First-principles data

## alpha-quartz SiO2, point defect K_i, net spin 1 μB at charge 0 and 0 μB at charge -1, in a metastable form at charge 0
HSE06 + one-dimensional multiphonon theory results
remark: one charge is never the lowest (negative U); near or past the s-wave limit, so it only shows fast capture; depends on where the coupling is taken; such values missed their lab check badly, and real capture can be far faster
electron capture cross section by direct multiphonon emission at 300 K for the defect in charge state 0: 5.8e-14 cm²
electron capture cross section by direct multiphonon emission at 150 K for the defect in charge state 0: 6.4e-14 cm²
electron capture cross section by direct multiphonon emission at 450 K for the defect in charge state 0: 5.8e-14 cm²
electron capture coefficient Cn at 300 K by direct multiphonon capture, initial charge state 0: 9.6e-07 cm³/s
apparent activation energy for thermally activated electron capture, from σn(T) near 300 K, capture at charge 0: 0.00 eV

## W-for-Hf substitution at the (010)-plane 180° ferroelectric domain wall in o-phase (Pca2_1) Hf0.5Zr0.5O2, with the tetragonal pattern kept and the polar layers in register, cations ordered in planes that alternate along c, charge +2, defect at (0, 0, 0) of the non-polar parent's cell, one defect per 53 Å² of wall, wall moving with oxygen staying in its cation tetrahedron
LDA on r2SCAN+rVV10 geometries results
remark: not checked against measurements; the wall slides freely from some places; uncorrected for its images' field, which can attract the wall
energy barrier for the domain wall to step through the defect in the easier direction: 0.398 eV
Ea for the wall step through the defect, harder direction: 0.568 eV
overall DW propagation barrier across the defect site (easier direction): 0.615 eV
maximum cumulative energy rise as the domain wall passes the defect, harder direction: 0.615 eV

## gas-phase dissociation HfF4(NCMe) → HfF4 + MeCN, NCMe: acetonitrile
B2GP-PLYP-D3(BJ)//ωB97X-D3(BJ) results
remark: not checked against measurements
dissociation energy at 0 K: 0.87 eV

## amorphous 2:1:2 indium-gallium-zinc oxide, O atom (bonded to 2 In and 2 Zn at 1.94 to 2.21 Å), defect-free, quenched sample 4
LAK on r2SCAN geometries results
remark: such values missed their lab check; a learned potential made the glass; the sign means little, as η is near 1
electric quadrupole coupling constant C_Q of the O-17 nucleus: 2.13 MHz

## V_O in amorphous In-Zn-O (In:Zn = 5:1 at. ratio)
HSE06 results
remark: a learned potential made the glass; not checked against measurements; the RPA puts such levels lower in energy; leaves out sites that trap nothing; some of its traps are shallow in r2SCAN, and may ionise in a larger cell
standard deviation of the (+2/0) charge transition level over sites: 0.51 eV
standard deviation of the (+2/0) charge transition level over sites, after any downhill hop in each charge state: 0.41 eV
σ[ε(+2/0)] over sites, both charges kept on one site: 0.44 eV

## polar Pca2₁ phase of ZrO2 with 3.12 cat.% Sr and 6.25 cat.% Ta, stress-free, one quasi-random Zr29Ta2SrO64 cell, single domain, axis 1 the long one and 3 along the polarization as counted from fluorite
r2SCAN+rVV10 results
remark: not checked against measurements
33 component of the piezoelectric stress tensor e: -1.67 C/m²
31 component of the piezoelectric stress tensor e: -1.83 C/m²
32 component of the piezoelectric stress tensor e: -1.87 C/m²
15 component of the piezoelectric stress tensor e: -0.24 C/m²
24 component of the piezoelectric stress tensor e: 0.78 C/m²

## an O vacancy near the interface of amorphous ZrO2 on amorphous SiO2, 5.6 Å into the amorphous ZrO2 from interface 1, at a site bonded to 3 Zr
HISS results
remark: one site in one model; a lower structure may be missing; the same calculation in HSE06 missed its lab check
defect level (+2/+1) above EV of a-ZrO2: 4.59 eV

## Ti at the Σ5 (310)[001] symmetric tilt grain boundary in fcc Al, substituting for Al, 0.99 solute atoms per nm²
LAK + Landauer transport results
remark: the same calculation in r2SCAN missed its lab check on pure metals' clean boundaries; the solute hardly binds there; the solute's site lies off the boundary plane; may not be converged
segregation-induced change in GB specific resistance: 0.124 fΩ m²
Sharvin-corrected specific resistance: 0.474 fΩ m²
electron reflection coefficient R (mean): 40.0 %
conductance per area from the Landauer formula: 0.8448 ×10¹⁵ S/m²

## monoclinic HfO2 [P21/c], Ta on Hf's site, charge 0, spin 1/2, about C1 symmetry, nucleus: O with 1 Ta at 2.01 Å and 2 Hf at 2.07 to 2.13 Å, 2.01 Å from the atom with the most spin
r2SCAN on HSE06 geometries results
remark: in a test radical the isotropic part was over 25% off the all-electron value
¹⁷O hyperfine coupling (Axx + Ayy + Azz)/3: 0.82 MHz
b(¹⁷O) in A∥ = a + 2b: -2.74 MHz

## thermal ALD of TiAl on Al-terminated γ-TiAl(110) from Ti(N(CH3)2)3Cp, then Al(CH3)2Cl, then H2, doses: 10 Pa for 2 s then 100 Pa for 10 s then 100 Pa for 10 s, with 5 s purges
a mean-field microkinetic model on rev-vdW-DF2 (worse than guessing on published processes) results
remark: this model missed its lab check; the model has no sink for the precursor's carbon, so any that stays limits growth; the cycles deposit an excess of the co-reactant's metal, with solid C favoured; the co-reactant alone keeps depositing its own metal
net areal density of Al atoms added per cycle at 400 °C: 21 atoms/nm²
net areal density of Ti atoms added per cycle at 400 °C: 0.00 atoms/nm²

## CF4 adsorbed on Rh(211)
optB88-vdW//rev-vdW-DF2 results
remark: the same calculation in rev-vdW-DF2 missed its lab check
binding energy to the surface (negative if bound): -0.26 eV
E_form (ref. HF(g), CH4(g), H2(g)): 2.20 eV

## MoOF4 adsorbed on the Mo(111) surface
RPBE//rev-vdW-DF2 results
remark: the same calculation in rev-vdW-DF2 missed its lab check on binding energies; some starts fell apart, so it may be short-lived
Gibbs free energy change on adsorption (harmonic) at 200 °C and 10 Pa: -1.82 eV
Gibbs free energy change on adsorption (harmonic) at 300 °C and 10 Pa: -1.54 eV
Gibbs free energy change on adsorption (harmonic) at 400 °C and 10 Pa: -1.26 eV